Computed values

| formula | space group | case | method | remark | result | experiment |
|---|---|---|---|---|---|---|
| HfSi2N4 | I-42d | - | GFN1-xTB (tight binding) | doubtful: it relaxed to a cell whose proportions differ from the given one's by over 8% | volume 12 Å^3/atom | - |
| aluminum arsenide AlAs | - | (110) film, about 8 Å thick | DFT-PBEsol | - | a-axis lattice constant 4.017 angstrom; b 5.680 angstrom; avg. NN distance r_NN 2.438 angstrom; thickness t measured between outermost atomic centres 6.523 angstrom | - |
| MnFeNi intermetallic | P3m1, no. 156 | - | DFT-r2SCAN | - | electronic DOS in a window of about ±0.2 eV centered on the Fermi energy 1.209 states/eV per atom; mean Fermi velocity ⟨v_F⟩ 2.908 10⁵ m/s | - |
| ordered AlP0.5As0.5 | P3m1, no. 156 | (11-20) facet, 6.0 Å film | DFT-r2SCAN | - | ionization potential (IP) 5.8 eV | - |
| ordered Ga0.4Al0.6As0.2Sb0.8 | Cm, no. 8 | neutral Ga vacancy (next to 4 Sb), 30-atom cell, from the pure elements | DFT-PBE | doubtful: it includes the strain energy of another functional's geometry | energy of formation 1.6 eV | - |
| iridium boride Ir2B3 | C2/m, no. 12 | (100) facet, 20.9 Å film | DFT-r2SCAN | doubtful: it includes the strain energy of another functional's geometry | E_surf 1.3 J m⁻² | - |
| WC-type MoN | P-6m2 | (11-20) surface, 7.1 Å film | DFT (LDA) | - | WF 4.6 eV | MoN (phase not stated): work function 5.33 eV (capacitor top electrode material) |
| VGe2Sb | R3m, no. 160 | (11-20) facet, 5.4 Å film | DFT-PBEsol | - | E_surf 0.7 J m⁻² | - |